Relaxed structures from a DFT study of interstitial H near the interface of SiO2 on Si0.75Ge0.25(110) strained to Si

They can include metastable forms and reference structures, such as a clean host or a free molecule. Learned potentials proposed many of the starting structures, and made any amorphous part.

A periodic cell (Ge24H7O73Si128, net moment 1 μB), relaxed in r2SCAN:
232
Lattice="10.8886 0 0 0 11.5491 0 -0.1192 0.8476 31.2664" pbc="T T T"
Si 1.51 4.09 0.545
Si 1.496 0.32 0.612
Si 7.935 2.155 0.63
Si 7.969 6.073 0.636
Si 1.464 7.897 0.647
Si 2.861 6.032 0.677
Si 2.728 9.878 0.695
Si 6.634 0.21 0.846
Si 2.902 2.199 0.77
Si 6.685 4.129 0.833
Si 6.717 8.033 0.839
Si 8.08 9.933 0.801
Si 9.498 2.197 2.449
Si 0.007 0.299 2.497
Si 0.021 4.115 2.452
Si 9.5 6.02 2.461
Ge 0.019 7.947 2.566
Si 9.544 9.92 2.615
Si 4.03 6.045 2.707
Si 3.99 9.901 2.684
Si 5.351 0.243 2.775
Si 4.049 2.176 2.783
Ge 5.403 4.119 2.804
Ge 5.396 7.992 2.786
Si 1.24 0.267 4.533
Si 8.162 2.19 4.456
Si 1.288 4.155 4.482
Si 8.203 6.04 4.486
Si 6.788 0.285 4.609
Ge 2.615 2.195 4.638
Si 2.668 6.043 4.597
Si 1.301 7.941 4.603
Ge 2.646 9.899 4.625
Ge 8.187 9.9 4.594
Si 6.858 4.126 4.65
Si 6.827 7.943 4.66
Si 10.853 0.244 6.498
Ge 9.468 2.168 6.469
Ge -0.019 4.148 6.484
Si 5.471 4.142 6.545
Si 4.082 6.04 6.495
Si 9.499 6.086 6.455
Si -0.024 7.978 6.542
Si 4.083 9.897 6.548
Si 5.46 0.255 6.55
Ge 4.079 2.204 6.581
Si 5.435 7.969 6.555
Si 9.514 9.889 6.571
Ge 8.125 6.061 8.41
Ge 1.346 0.266 8.459
Si 6.791 0.265 8.48
Si 2.705 2.217 8.521
Si 8.125 2.189 8.455
Si 1.339 4.103 8.466
Si 6.775 4.102 8.481
Ge 2.719 6.047 8.463
Si 1.341 7.995 8.467
Si 6.751 8.005 8.505
Si 2.741 9.874 8.486
Si 8.147 9.898 8.487
Si 9.487 2.186 10.38
Si -0.007 4.08 10.394
Ge 5.421 4.122 10.449
Si 4.081 6.083 10.418
Ge 9.552 6.056 10.379
Si 0.019 8.017 10.42
Si 9.514 9.898 10.404
Si -0.037 11.821 10.422
Ge 5.409 11.815 10.438
Si 4.014 2.202 10.456
Si 5.431 7.987 10.453
Si 4.037 9.865 10.453
Si 8.139 2.186 12.314
Si 1.32 4.103 12.339
Ge 2.676 6.064 12.335
Si 1.339 11.812 12.343
Si 2.682 2.186 12.387
Si 6.788 4.089 12.403
Ge 8.149 6.042 12.364
Si 1.313 8.023 12.393
Si 6.76 7.977 12.396
Si 2.703 9.909 12.396
Ge 8.164 9.895 12.377
Si 6.777 11.832 12.397
Ge 9.528 2.224 14.247
Si 4.059 2.156 14.298
Si 5.425 4.059 14.319
Si 0.015 4.156 14.29
Ge 4.096 6.046 14.315
Si 9.526 6.07 14.3
Si -0.017 7.976 14.343
Si 5.415 8.007 14.321
Ge 0.027 11.781 14.345
Si 5.426 11.806 14.324
Si 4.026 9.903 14.359
Si 9.5 9.863 14.36
Si 1.459 4.098 16.151
Ge 8.05 6.108 16.171
Si 2.781 2.159 16.258
Ge 8.205 2.236 16.257
Si 6.732 4.13 16.257
Si 2.733 6.032 16.258
Si 8.129 9.959 16.26
Si 1.368 11.832 16.336
Si 6.782 11.86 16.251
Ge 1.311 7.971 16.357
Si 6.511 8.261 16.422
Si 2.739 9.902 16.376
H 5.442 9.46 16.508
Si 9.489 5.96 18.026
Si 0.174 4.205 18.059
Si 4.124 2.155 18.205
Si 9.66 2.335 18.17
Si 5.442 4.092 18.235
Si 4.021 5.96 18.208
Si 10.675 7.968 18.249
Si 9.437 9.972 18.179
Si 5.475 11.77 18.204
Si -0.019 11.822 18.267
Si 4.017 9.949 18.408
Si 5.28 7.902 18.451
O 8.588 5.506 19.336
H 3.2 2.148 19.38
O 8.631 2.752 19.393
O 0.996 4.358 19.497
O 6.446 11.724 19.538
O 6.384 4.096 19.598
O 3.081 5.964 19.559
O 8.537 10.094 19.561
O 0.858 11.622 19.648
O 3.126 10.305 19.767
Si 7.964 4.132 19.933
O 6.07 7.584 19.875
Si 1.888 5.337 20.44
Si 0.278 7.93 20.533
Si 7.433 10.846 20.465
Si 1.772 10.668 20.592
O 1.014 6.561 21.032
O 1.068 9.27 20.993
H 9.839 7.965 21.178
O 6.657 9.694 21.298
Si 6.095 8.178 21.372
O 8.284 4.156 21.492
O 8.092 11.879 21.519
O 2.482 4.497 21.674
O 4.61 8.252 22.029
O 1.968 11.463 21.976
O 6.955 7.209 22.36
O 3.116 2.102 22.608
O 4.953 3.998 22.571
Si 3.359 3.695 22.742
Si 7.705 0.843 23.002
O 6.618 2.031 22.985
Si 8.733 4.619 22.952
O 9.186 6.182 23.035
Si 2.094 0.985 23.176
O 9.975 3.736 23.458
Si 8.094 7.284 23.523
O 0.717 1.705 23.637
Si 6.089 3.427 23.592
Si 4.43 8.359 23.636
O 8.403 8.88 23.686
O 9.038 1.29 23.77
O 7.373 4.387 23.825
O 7.014 11.184 23.792
O 3.175 9.282 24.011
Si 10.218 2.303 24.177
O 4.125 6.875 24.23
O 2.941 4.072 24.272
O 5.8 8.959 24.276
Si 7.217 9.735 24.431
O 2.681 11.786 24.492
H 0.338 9.242 24.897
O 0.767 10.1 24.871
O 5.346 3.273 25.035
Si 2.368 10.278 25.003
O 7.821 6.854 25.079
Si 3.904 3.805 25.558
O 10.133 2.538 25.786
Si 3.617 6.7 25.762
O 2.012 6.954 25.86
O 7.584 9.953 25.99
O 10.298 7.166 26.121
O 9.086 4.887 26.345
O 4.017 5.235 26.321
Si 8.822 6.481 26.299
H 6.642 0.728 26.511
O 3.268 2.687 26.518
O 2.856 10.028 26.533
O 4.371 7.851 26.598
Si 0.81 7.034 26.934
Si 9.47 3.438 26.956
Si 6.755 10.911 27.019
O 5.301 10.277 27.224
Si 4.063 9.275 27.304
O 8.13 2.8 27.616
O 8.159 7.048 27.654
O 1.38 1.31 27.785
Si 2.655 2.283 27.943
O 0.869 5.757 27.894
O 1.013 8.306 27.896
O 10.48 3.575 28.218
O 7.477 10.904 28.466
O 9.87 12.041 28.547
O 2.18 3.631 28.715
O 9.682 9.439 28.706
O 3.744 1.485 28.842
Si 0.794 4.457 28.827
O 7.386 4.954 28.922
O 3.841 8.875 28.862
Si 7.456 3.354 28.984
Si 7.433 6.552 29.002
Si 0.544 12.131 28.957
O 5.932 2.842 29.069
O 5.926 7.148 29.083
Si 0.356 9.189 29.06
O 1.114 10.621 29.13
Si 8.938 10.826 29.096
Si 4.806 2.064 29.913
Si 4.768 7.984 29.855
O 8.311 2.908 30.301
O 8.325 6.979 30.299
O 0.669 1.342 30.385
O 0.55 4.86 30.375
O 0.472 8.517 30.524
O 3.793 6.967 30.659
O 8.881 10.912 30.705
O 5.523 0.904 30.779
H 3.556 10.743 30.824
O 4.004 3.052 30.913
O 5.516 9.001 30.862
H 5.594 5.026 30.981

A periodic cell (Ge24H7O73Si128, charge +1), relaxed in r2SCAN:
232
Lattice="10.8886 0 0 0 11.5491 0 -0.1192 0.8476 31.2664" pbc="T T T"
Si 1.51 4.101 0.54
Si 1.49 0.325 0.608
Si 7.929 2.16 0.624
Si 7.964 6.078 0.626
Si 1.462 7.903 0.645
Si 2.862 6.041 0.671
Si 2.723 9.885 0.692
Si 6.63 0.213 0.842
Si 2.897 2.205 0.762
Si 6.681 4.134 0.827
Si 6.713 8.037 0.835
Si 8.075 9.936 0.799
Si 9.494 2.201 2.444
Si 0.017 4.119 2.446
Si 0.003 0.302 2.495
Si 9.495 6.023 2.456
Ge 0.014 7.95 2.562
Si 9.54 9.924 2.612
Si 4.03 6.048 2.702
Si 3.987 9.904 2.68
Si 5.345 0.246 2.771
Si 4.044 2.18 2.777
Ge 5.4 4.121 2.8
Ge 5.394 7.995 2.785
Si 1.237 0.267 4.529
Si 8.158 2.19 4.451
Si 1.284 4.156 4.477
Si 8.198 6.04 4.482
Si 6.783 0.286 4.604
Ge 2.61 2.196 4.633
Si 6.856 4.125 4.646
Si 2.665 6.043 4.589
Si 1.298 7.94 4.598
Ge 2.641 9.898 4.621
Ge 8.182 9.901 4.59
Si 6.824 7.943 4.659
Si 10.848 0.24 6.494
Si 5.454 0.252 6.545
Ge 9.464 2.164 6.464
Ge -0.024 4.145 6.479
Si 5.467 4.138 6.541
Si 4.081 6.037 6.486
Si 9.495 6.082 6.452
Si 10.859 7.974 6.536
Si 4.08 9.893 6.545
Ge 4.074 2.202 6.576
Si 5.431 7.966 6.556
Si 9.51 9.885 6.566
Ge 8.119 6.055 8.408
Ge 1.345 0.26 8.452
Si 6.788 0.259 8.473
Si 2.7 2.214 8.515
Si 8.123 2.182 8.45
Si 1.332 4.099 8.461
Si 6.773 4.094 8.479
Ge 2.713 6.041 8.451
Si 1.337 7.988 8.46
Si 6.746 7.998 8.51
Si 2.736 9.867 8.483
Si 8.142 9.891 8.483
Si 4.009 2.194 10.45
Si 9.488 2.175 10.374
Si -0.017 4.075 10.389
Ge 5.415 4.114 10.446
Si 4.076 6.076 10.403
Ge 9.541 6.052 10.381
Si 0.013 8.009 10.412
Si 9.513 9.893 10.397
Si -0.034 11.811 10.417
Ge 5.402 11.808 10.427
Si 5.426 7.978 10.465
Si 4.035 9.855 10.45
Si 8.138 2.176 12.305
Si 1.312 4.082 12.331
Ge 2.661 6.047 12.314
Si 1.339 11.799 12.342
Si 2.679 2.176 12.381
Si 6.792 4.077 12.395
Ge 8.136 6.041 12.37
Si 1.314 8.016 12.383
Si 6.745 7.982 12.421
Si 2.707 9.898 12.399
Ge 8.152 9.893 12.362
Si 6.768 11.828 12.386
Ge 9.509 2.205 14.248
Ge 4.147 6.055 14.24
Si 4.053 2.157 14.291
Si 5.449 4.04 14.323
Si 0.005 4.136 14.275
Si 9.511 6.035 14.311
Si 10.811 7.971 14.29
Ge 0.015 11.776 14.333
Si 5.422 11.817 14.316
Si 5.441 8.035 14.391
Si 4.033 9.91 14.365
Si 9.46 9.878 14.362
Si 1.43 4.018 16.149
Si 2.971 5.721 16.238
Ge 8.068 6.04 16.206
Si 2.791 2.128 16.262
Ge 8.205 2.181 16.279
Si 6.735 4.072 16.287
Si 8.067 9.909 16.262
Si 1.336 11.843 16.334
Si 6.744 11.825 16.258
Si 6.692 8.01 16.394
Ge 1.066 8.284 16.374
Si 2.752 9.967 16.378
H 1.987 6.909 16.608
Si 0.197 4.196 18.088
Si 9.502 5.924 18.063
Si 4.093 2.152 18.233
Si 9.681 2.317 18.184
Si 9.36 10.004 18.197
Si 5.447 11.787 18.222
Si 5.476 4.045 18.294
Si 4.108 5.938 18.266
Si 10.573 8 18.328
Si -0.029 11.805 18.275
Si 5.304 7.937 18.38
Si 4.005 9.956 18.407
H 3.16 2.138 19.399
O 8.672 2.722 19.418
O 8.591 5.47 19.362
O 1.038 4.327 19.511
O 3.056 6.004 19.519
O 6.416 4.021 19.647
O 8.483 10.14 19.579
O 0.865 11.564 19.631
O 6.406 11.763 19.557
O 6.112 7.688 19.81
O 3.134 10.262 19.776
Si 7.997 4.088 19.979
Si 1.907 5.34 20.443
Si 7.392 10.894 20.499
Si 0.277 7.942 20.594
Si 1.788 10.655 20.61
O 1.002 6.548 21.017
O 1.098 9.259 21.041
H 9.846 7.981 21.248
Si 6.107 8.203 21.347
O 6.615 9.741 21.321
O 8.329 4.115 21.527
O 8.07 11.924 21.532
O 2.544 4.534 21.668
O 4.621 8.209 22.002
O 1.99 11.493 21.957
O 7.003 7.23 22.296
O 3.127 2.127 22.594
O 4.982 4.013 22.594
Si 3.389 3.714 22.755
Si 7.714 0.861 23.038
O 6.62 2.039 23.039
Si 8.763 4.618 22.984
O 9.204 6.184 23.021
Si 2.118 1.004 23.175
O 10.013 3.751 23.493
Si 8.112 7.292 23.5
O 0.74 1.711 23.646
Si 6.105 3.444 23.633
Si 4.444 8.345 23.614
O 8.423 8.886 23.669
O 9.063 1.305 23.773
O 7.398 4.398 23.846
O 7.039 11.186 23.811
O 3.203 9.291 23.979
Si 10.245 2.309 24.2
O 4.126 6.871 24.223
O 5.824 8.941 24.232
O 2.951 4.082 24.277
Si 7.232 9.726 24.429
O 2.717 11.79 24.471
O 0.789 10.118 24.809
H 0.34 9.276 24.918
Si 2.388 10.281 24.975
O 5.354 3.305 25.068
O 7.83 6.861 25.054
Si 3.901 3.823 25.579
O 10.149 2.537 25.806
Si 3.616 6.716 25.76
O 2.013 6.98 25.85
O 7.581 9.921 25.993
O 10.297 7.174 26.116
O 9.089 4.892 26.33
O 4.003 5.254 26.335
Si 8.821 6.487 26.287
H 6.695 0.722 26.497
O 3.256 2.699 26.523
O 2.85 10.023 26.51
O 4.384 7.869 26.579
Si 0.811 7.044 26.927
Si 9.472 3.449 26.961
Si 6.764 10.905 27.011
O 5.29 10.311 27.191
Si 4.067 9.291 27.288
O 8.128 2.81 27.612
O 8.149 7.047 27.639
O 1.369 1.317 27.787
Si 2.645 2.288 27.95
O 0.882 5.76 27.877
O 1.012 8.313 27.893
O 10.471 3.595 28.228
O 7.468 10.883 28.466
O 9.858 12.039 28.544
O 2.174 3.634 28.726
O 9.68 9.436 28.707
O 3.735 1.487 28.844
Si 0.794 4.472 28.827
O 3.849 8.894 28.846
O 7.375 4.959 28.92
Si 7.45 3.36 28.98
Si 7.428 6.558 28.992
Si 0.533 12.134 28.957
O 5.928 2.842 29.064
O 5.923 7.16 29.076
Si 0.354 9.192 29.06
O 1.107 10.626 29.13
Si 8.932 10.821 29.096
Si 4.765 7.997 29.845
Si 4.802 2.066 29.91
O 8.305 2.914 30.298
O 8.32 6.985 30.29
O 0.654 1.344 30.386
O 0.55 4.886 30.372
O 0.472 8.519 30.524
O 3.784 6.983 30.647
O 8.876 10.911 30.705
O 5.519 0.905 30.777
H 3.555 10.748 30.824
O 4.004 3.054 30.914
O 5.509 9.008 30.862
H 5.583 5.032 30.981

A periodic cell (Ge24H7O73Si128, charge +1), relaxed in r2SCAN:
232
Lattice="10.8886 0 0 0 11.5491 0 -0.1192 0.8476 31.2664" pbc="T T T"
Si 1.51 4.102 0.539
Si 1.493 0.326 0.605
Si 7.933 2.162 0.625
Si 7.969 6.078 0.625
Si 1.463 7.904 0.647
Si 2.863 6.042 0.67
Si 2.727 9.885 0.691
Si 2.899 2.207 0.762
Si 6.684 4.136 0.828
Si 6.717 8.037 0.834
Si 8.079 9.937 0.8
Si 6.637 0.215 0.851
Si 9.499 2.204 2.443
Si 0.021 4.122 2.447
Si 0.008 0.306 2.495
Si 9.5 6.027 2.456
Ge 0.019 7.953 2.567
Si 9.547 9.927 2.611
Si 4.031 6.052 2.702
Si 3.99 9.907 2.68
Si 5.347 0.25 2.776
Si 4.045 2.183 2.778
Ge 5.401 4.124 2.8
Ge 5.397 7.998 2.783
Si 8.162 2.196 4.449
Si 1.241 0.273 4.529
Si 1.288 4.161 4.477
Si 8.202 6.046 4.48
Si 6.788 0.291 4.605
Ge 2.614 2.201 4.634
Si 6.859 4.131 4.644
Si 2.668 6.049 4.59
Si 1.302 7.946 4.603
Ge 2.645 9.904 4.621
Ge 8.187 9.907 4.587
Si 6.829 7.949 4.656
Si 10.851 0.247 6.494
Si 5.459 0.259 6.546
Ge 9.468 2.172 6.463
Si 5.473 4.145 6.539
Ge -0.021 4.152 6.478
Si 4.087 6.044 6.484
Si 9.499 6.09 6.451
Si 10.862 7.982 6.54
Si 4.084 9.901 6.545
Ge 4.08 2.21 6.574
Si 5.436 7.975 6.551
Si 9.513 9.892 6.565
Si 8.126 2.19 8.45
Ge 2.715 6.052 8.445
Ge 8.123 6.064 8.406
Ge 1.351 0.271 8.45
Si 6.792 0.268 8.474
Si 2.707 2.222 8.512
Si 1.337 4.106 8.459
Si 6.777 4.104 8.477
Si 1.34 7.999 8.464
Si 6.751 8.009 8.503
Si 2.74 9.877 8.483
Si 8.147 9.901 8.481
Si 4.012 2.2 10.45
Si 9.491 2.184 10.373
Si -0.013 4.085 10.384
Ge 5.417 4.12 10.443
Si 4.085 6.087 10.394
Ge 9.548 6.063 10.377
Si 0.018 8.021 10.419
Si 9.525 9.909 10.39
Si -0.023 11.825 10.416
Ge 5.409 11.816 10.431
Si 5.432 7.996 10.456
Si 4.035 9.868 10.452
Si 8.145 2.182 12.307
Si 1.304 4.081 12.334
Ge 2.622 6.067 12.286
Si 2.681 2.182 12.38
Si 6.802 4.09 12.385
Ge 8.148 6.056 12.366
Si 1.295 8.045 12.409
Si 6.785 8.014 12.385
Si 2.712 9.908 12.405
Ge 8.189 9.924 12.366
Si 1.337 11.807 12.351
Si 6.772 11.836 12.39
Ge 4.312 6.052 14.02
Si 4.045 2.151 14.295
Ge 9.512 2.215 14.253
Si 5.476 4.003 14.334
Si -0.009 4.158 14.272
Si 9.518 6.069 14.304
Ge 0.018 11.784 14.349
Si 5.426 11.818 14.323
Si -0.043 7.986 14.357
Si 5.495 8.088 14.357
Si 4.022 9.917 14.382
Si 9.477 9.876 14.377
H 3.68 6.416 15.559
Si 1.438 4.061 16.122
Ge 8.084 6.056 16.205
Si 2.79 2.156 16.268
Ge 8.208 2.196 16.284
Si 6.743 4.098 16.298
Si 8.069 9.915 16.267
Si 1.351 11.845 16.34
Si 6.749 11.835 16.265
Ge 1.23 8.035 16.407
Si 6.69 8.013 16.398
Si 2.722 9.922 16.391
Si 2.533 6.039 16.545
Si 0.203 4.213 18.08
Si 9.512 5.949 18.072
Si 4.098 2.178 18.234
Si 9.682 2.332 18.194
Si 9.382 9.993 18.192
Si 5.449 11.807 18.226
Si 5.434 4.098 18.271
Si 4.033 5.992 18.348
Si 10.618 8 18.302
Si -0.029 11.811 18.276
Si 5.285 7.959 18.39
Si 4.003 9.983 18.402
H 3.16 2.162 19.396
O 8.641 2.755 19.397
O 8.585 5.5 19.36
O 1.113 4.381 19.458
O 6.388 4.085 19.619
O 8.499 10.138 19.575
O 0.853 11.569 19.64
O 6.421 11.768 19.55
O 3.181 5.996 19.748
O 6.112 7.693 19.806
O 3.129 10.282 19.774
Si 7.969 4.122 19.962
Si 1.912 5.34 20.505
Si 7.404 10.893 20.491
Si 0.263 7.936 20.58
Si 1.778 10.651 20.61
O 0.974 6.542 21.034
O 1.097 9.248 21.028
H 9.83 7.992 21.229
Si 6.104 8.208 21.344
O 6.619 9.743 21.312
O 8.294 4.133 21.512
O 8.074 11.922 21.532
O 2.428 4.475 21.746
O 4.62 8.217 22.004
O 1.972 11.477 21.967
O 6.996 7.234 22.297
O 3.123 2.094 22.639
O 4.934 4.009 22.601
Si 3.346 3.687 22.795
Si 7.694 0.862 23.031
O 6.606 2.047 23.017
Si 8.735 4.622 22.971
O 9.192 6.184 23.019
Si 2.089 0.981 23.19
O 9.974 3.74 23.479
Si 8.106 7.297 23.499
O 0.71 1.702 23.635
Si 6.079 3.446 23.62
Si 4.439 8.34 23.616
O 8.412 8.893 23.666
O 9.032 1.298 23.792
O 7.365 4.411 23.829
O 7.007 11.187 23.797
O 3.194 9.279 23.985
Si 10.219 2.304 24.196
O 4.127 6.864 24.226
O 5.817 8.937 24.239
O 2.93 4.06 24.32
Si 7.219 9.732 24.423
O 2.663 11.766 24.496
O 0.766 10.056 24.829
H 0.333 9.204 24.912
Si 2.363 10.248 24.988
O 5.35 3.294 25.067
O 7.833 6.867 25.056
Si 3.906 3.812 25.601
O 10.145 2.54 25.802
Si 3.625 6.709 25.766
O 2.022 6.976 25.861
O 7.574 9.937 25.985
O 10.304 7.165 26.117
O 9.084 4.889 26.331
O 4.016 5.25 26.346
Si 8.824 6.486 26.286
H 6.678 0.732 26.502
O 2.837 10 26.52
O 3.282 2.688 26.557
O 4.394 7.863 26.583
Si 0.815 7.034 26.933
Si 9.468 3.446 26.96
Si 6.754 10.912 27.008
O 5.281 10.313 27.189
Si 4.067 9.283 27.29
O 8.124 2.806 27.612
O 8.154 7.045 27.64
O 1.371 1.309 27.792
O 0.887 5.745 27.875
O 1.005 8.296 27.91
Si 2.647 2.276 27.97
O 10.466 3.589 28.229
O 7.463 10.885 28.462
O 9.856 12.035 28.541
O 2.168 3.621 28.744
O 9.672 9.432 28.71
Si 0.79 4.463 28.831
O 3.852 8.888 28.849
O 3.728 1.473 28.873
O 7.373 4.956 28.92
Si 7.447 3.357 28.979
Si 7.432 6.554 28.991
Si 0.529 12.127 28.958
O 5.926 2.835 29.064
O 5.929 7.158 29.079
Si 0.345 9.185 29.066
O 1.101 10.618 29.134
Si 8.926 10.82 29.092
Si 4.77 7.995 29.847
Si 4.805 2.062 29.921
O 8.303 2.912 30.298
O 8.325 6.979 30.291
O 0.649 1.338 30.388
O 0.544 4.885 30.374
O 0.46 8.521 30.535
O 3.791 6.981 30.652
O 8.871 10.915 30.701
O 5.526 0.904 30.788
H 3.559 10.746 30.824
O 4.015 3.059 30.924
O 5.513 9.009 30.862
H 5.588 5.035 30.981

A periodic cell (Ge24H7O73Si128, charge +1), relaxed in r2SCAN:
232
Lattice="10.8886 0 0 0 11.5491 0 -0.1192 0.8476 31.2664" pbc="T T T"
Si 1.51 4.1 0.543
Si 1.492 0.327 0.61
Si 7.932 2.163 0.626
Si 7.967 6.079 0.627
Si 1.464 7.904 0.647
Si 2.862 6.042 0.673
Si 2.725 9.886 0.694
Si 6.634 0.216 0.848
Si 2.899 2.206 0.766
Si 6.682 4.136 0.83
Si 6.714 8.038 0.837
Si 8.076 9.937 0.8
Si 9.496 2.204 2.447
Si 0.005 0.306 2.498
Si 0.019 4.122 2.451
Si 9.497 6.027 2.459
Ge 0.016 7.953 2.565
Si 9.543 9.926 2.614
Si 4.029 6.05 2.706
Si 3.988 9.907 2.684
Si 5.346 0.249 2.775
Si 4.045 2.183 2.781
Ge 5.401 4.124 2.802
Ge 5.394 7.997 2.786
Si 1.238 0.272 4.533
Si 8.158 2.195 4.454
Si 1.285 4.16 4.482
Si 8.198 6.045 4.484
Si 6.784 0.29 4.607
Ge 2.611 2.2 4.637
Si 6.855 4.13 4.649
Si 2.666 6.048 4.596
Si 1.298 7.944 4.602
Ge 2.642 9.903 4.625
Ge 8.183 9.905 4.591
Si 6.824 7.947 4.662
Si 10.846 0.245 6.497
Si 5.455 0.258 6.548
Ge 9.464 2.17 6.467
Si 5.467 4.144 6.545
Ge -0.024 4.15 6.484
Si 4.08 6.043 6.496
Si 9.494 6.087 6.455
Si 10.858 7.979 6.539
Ge 4.075 2.208 6.579
Si 5.431 7.972 6.559
Si 4.079 9.899 6.55
Si 9.509 9.89 6.569
Ge 8.119 6.062 8.411
Ge 1.344 0.269 8.456
Si 6.788 0.266 8.477
Si 2.7 2.221 8.518
Si 8.123 2.19 8.454
Si 1.332 4.106 8.468
Si 6.772 4.102 8.483
Ge 2.712 6.05 8.463
Si 1.333 7.994 8.464
Si 6.745 8.005 8.513
Si 2.731 9.873 8.486
Si 8.141 9.898 8.486
Si 9.485 2.188 10.381
Si -0.014 4.088 10.399
Ge 5.41 4.123 10.448
Si 4.071 6.082 10.421
Ge 9.541 6.062 10.385
Si 0.013 8.019 10.418
Si 9.517 9.905 10.396
Si -0.034 11.823 10.421
Ge 5.395 11.809 10.426
Si 4.008 2.2 10.453
Si 5.425 7.985 10.468
Si 4.028 9.858 10.454
Si 8.105 2.182 12.293
Si 1.318 4.093 12.346
Ge 2.668 6.069 12.348
Si 1.339 11.802 12.346
Si 2.676 2.182 12.383
Si 6.771 4.097 12.406
Ge 8.134 6.05 12.372
Si 1.304 8.024 12.395
Si 6.762 8.003 12.41
Si 2.708 9.901 12.408
Ge 8.171 9.908 12.368
Si 6.758 11.825 12.382
Ge 9.466 2.162 14.232
Si 10.821 4.098 14.243
Si 4.055 2.182 14.288
Si 5.428 4.082 14.341
Ge 4.164 6.122 14.282
Si 9.514 6.052 14.31
Si -0.041 7.968 14.332
Ge 0.014 11.762 14.335
Si 5.422 11.837 14.318
Si 5.474 8.085 14.38
Si 4.03 9.935 14.38
Si 9.475 9.856 14.369
H 2.195 5.016 15.591
Si 1.288 3.848 16.151
Ge 8.075 6.054 16.207
Si 2.81 2.095 16.266
Ge 8.194 2.188 16.278
Si 6.738 4.091 16.279
Si 2.876 6.281 16.281
Si 8.088 9.918 16.27
Si 1.332 11.821 16.339
Si 6.746 11.825 16.261
Ge 1.249 8.018 16.367
Si 6.703 8.029 16.396
Si 2.724 9.921 16.382
Si 0.185 4.247 18.119
Si 9.499 5.977 18.076
Si 4.104 2.16 18.245
Si 9.672 2.34 18.181
Si 9.404 9.989 18.19
Si 5.455 11.785 18.226
Si 5.448 4.077 18.254
Si 4.059 5.97 18.264
Si 10.66 7.996 18.291
Si -0.028 11.821 18.285
Si 5.304 7.952 18.379
Si 3.997 9.968 18.4
H 3.165 2.156 19.406
O 8.643 2.778 19.388
O 8.585 5.522 19.372
O 1.071 4.359 19.507
O 6.443 11.742 19.538
O 6.386 4.096 19.613
O 3.105 6.014 19.591
O 8.52 10.107 19.576
O 0.868 11.594 19.642
O 6.103 7.67 19.806
O 3.121 10.262 19.771
Si 7.965 4.139 19.962
Si 1.923 5.357 20.475
Si 7.422 10.869 20.485
Si 0.276 7.94 20.576
Si 1.78 10.66 20.611
O 1.01 6.561 21.04
O 1.072 9.272 21.034
H 9.833 7.968 21.207
Si 6.109 8.191 21.342
O 6.631 9.723 21.304
O 8.284 4.139 21.514
O 8.088 11.905 21.522
O 2.525 4.525 21.697
O 4.626 8.208 22.003
O 1.993 11.484 21.964
O 7.003 7.219 22.296
O 3.13 2.117 22.602
O 4.98 4.003 22.596
Si 3.387 3.703 22.769
Si 7.719 0.846 23.024
O 6.632 2.033 23.022
Si 8.749 4.613 22.972
O 9.204 6.176 23.021
Si 2.117 0.996 23.181
O 9.996 3.729 23.458
Si 8.114 7.287 23.498
O 0.739 1.706 23.646
Si 6.108 3.43 23.629
Si 4.447 8.34 23.615
O 8.424 8.882 23.661
O 9.064 1.281 23.773
O 7.395 4.389 23.85
O 7.03 11.175 23.793
O 3.208 9.288 23.98
Si 10.238 2.299 24.189
O 4.126 6.865 24.223
O 5.828 8.931 24.234
O 2.955 4.069 24.292
Si 7.233 9.721 24.421
O 2.713 11.784 24.48
O 0.791 10.104 24.812
H 0.345 9.261 24.917
Si 2.39 10.273 24.978
O 5.36 3.282 25.066
O 7.835 6.861 25.054
Si 3.914 3.811 25.587
O 10.141 2.542 25.793
Si 3.624 6.707 25.763
O 2.021 6.965 25.86
O 7.587 9.926 25.983
O 10.303 7.171 26.117
O 9.09 4.892 26.331
O 4.024 5.247 26.335
Si 8.825 6.487 26.288
H 6.69 0.722 26.491
O 3.272 2.692 26.537
O 2.853 10.014 26.512
O 4.391 7.862 26.58
Si 0.815 7.04 26.933
Si 9.471 3.447 26.957
Si 6.767 10.904 27.005
O 5.296 10.304 27.188
Si 4.073 9.284 27.288
O 8.129 2.809 27.613
O 8.152 7.047 27.639
O 1.373 1.316 27.79
O 0.879 5.761 27.889
O 1.014 8.312 27.894
Si 2.649 2.285 27.958
O 10.475 3.589 28.222
O 7.472 10.885 28.459
O 9.862 12.039 28.545
O 2.175 3.633 28.73
O 9.682 9.436 28.707
Si 0.792 4.467 28.83
O 3.854 8.89 28.846
O 3.735 1.484 28.857
O 7.379 4.959 28.921
Si 7.452 3.359 28.981
Si 7.431 6.557 28.993
Si 0.535 12.134 28.959
O 5.93 2.841 29.066
O 5.927 7.159 29.079
Si 0.356 9.191 29.061
O 1.11 10.626 29.133
Si 8.933 10.821 29.094
Si 4.769 7.996 29.848
Si 4.805 2.067 29.917
O 8.307 2.914 30.3
O 8.324 6.984 30.292
O 0.656 1.344 30.388
O 0.546 4.876 30.377
O 0.473 8.52 30.525
O 3.788 6.983 30.652
O 8.873 10.912 30.703
O 5.523 0.907 30.783
H 3.557 10.749 30.827
O 4.009 3.058 30.92
O 5.512 9.01 30.863
H 5.586 5.035 30.983
